Computed values

With r2SCAN+U, we obtain for BaYFeO4 (Pnma) an average Bader volume of Ba of 22.3 Å³, an average Bader volume of Y of 12.1 Å³, an average Bader volume of Fe of 8.0 Å³ and an average Bader volume of O of 13.5 Å³. Calculations on PaS3 (P2_1/m) with r2SCAN+rVV10 yield an average Bader volume of Pa of 18.3 Å³ and an average Bader volume of S of 24.8 Å³. Calculations on Na4Ba3As4 (Immm) with r2SCAN+rVV10 yield an average Bader volume of Na of 9.7 Å³, an average Bader volume of Ba of 30.1 Å³ and an average Bader volume of As of 43.5 Å³. Calculations on Yb2Sn2O7 (Fd-3m) with r2SCAN yield an average Bader volume of Yb of 12.5 Å³, an average Bader volume of Sn of 9.9 Å³ and an average Bader volume of O of 13.2 Å³. With r2SCAN, we obtain for Pd2MoO6 (P4_2/mnm) an average Bader volume of Pd of 11.7 Å³, an average Bader volume of Mo of 9.1 Å³ and an average Bader volume of O of 11.3 Å³. With r2SCAN, we obtain for RbCd(SCN)3 (P2_1/c) an average Bader volume of Rb of 29.7 Å³, an average Bader volume of Cd of 15.7 Å³, an average Bader volume of C of 11.3 Å³, an average Bader volume of N of 20.0 Å³ and an average Bader volume of S of 30.7 Å³. Calculations on Ba3Ru2O9 (R-3c) with r2SCAN yield an average Bader volume of Ba of 22.3 Å³, an average Bader volume of Ru of 9.4 Å³ and an average Bader volume of O of 12.8 Å³. Calculations on HfTi2B6 (P6/mmm) with r2SCAN yield an average Bader volume of Hf of 11.0 Å³, an average Bader volume of Ti of 8.6 Å³ and an average Bader volume of B of 8.8 Å³. Calculations on Y3Mg3CuAgGa (P-6) with r2SCAN yield an average Bader volume of Y of 18.3 Å³, an average Bader volume of Mg of 9.1 Å³, an average Bader volume of Cu of 41.8 Å³, an average Bader volume of Ag of 39.2 Å³ and an average Bader volume of Ga of 39.0 Å³. With r2SCAN, we obtain for Y3Se2S (P-3m1) an average Bader volume of Y of 15.9 Å³, an average Bader volume of Se of 31.2 Å³ and an average Bader volume of S of 27.4 Å³. With r2SCAN, we obtain for Sc2Co3Ge5 (Cmc21) an average Bader volume of Sc of 10.6 Å³, an average Bader volume of Co of 13.7 Å³ and an average Bader volume of Ge of 17.0 Å³. Calculations on La2In (P-6m2) with r2SCAN yield an average Bader volume of La of 28.9 Å³ and an average Bader volume of In of 41.9 Å³.